Crystal, Space group, System, Theory, Remark, Result
SiO2 on the polar faces of GaN, -, N atom (bonded to 1 H at 1.01 Å and 3 Ga at 1.96 to 1.97 Å; bonded to the added H; 3.7 Å into the GaN from the interface at the Ga face (0001) of GaN) at interstitial H (charge +1; 4.7 Å into the GaN from the interface at the Ga face (0001) of GaN) in a stack, r2SCAN ΔSCF on HSE06 geometries, atoms' shifts narrowly missed their lab check; one small model of the interface, ΔE_B(N 1s) relative to the same atom in the defect-free system 1.26 eV
β-Si3N4, -, "P substitutional on Si paired with a P substitutional on Si, charge -2, atom: N with 1 P at 1.53 Å and 1 Si at 1.66 Å, 1.5 Å from the defect", HSE06 ΔSCF on r2SCAN geometries, such values missed their lab check, ΔE_B(N 1s) relative to the same site in the perfect lattice -2.13 eV; N 1s core-level binding energy shift relative to the average over N sites in the perfect crystal -2.44 eV
wurtzite AlN, P6_3mc, "native N interstitial paired with a native N interstitial, charge 0, atom: N with 2 N at 1.26 to 1.39 Å and 2 Al at 1.81 to 2.28 Å, part of the defect", HSE06 ΔSCF on r2SCAN geometries, such values missed their lab check, N 1s core-level shift relative to the perfect crystal 3.78 eV
hydroxylated monoclinic ZrO2 (-111) facet with 4.5 μ-OH groups per nm², -, "N atom (in C6H4N3; bonded to N and C, and to Zr of the surface) of reacted benzotriazole (split into C6H4N3 (on Zr) and H (on O)), at a coverage of 0.75/nm²", r2SCAN ΔSCF on r2SCAN+rVV10 geometries, not checked against measurements; other products may be lower, core-level N 1s binding-energy shift (relative to N bonded to N and C in gaseous benzotriazole) -1.06 eV; initial-state part of the N 1s shift (relative to N bonded to N and C in gaseous benzotriazole) 0.58 eV; final-state (screening) part of the N 1s shift (relative to N bonded to N and C in gaseous benzotriazole) -1.64 eV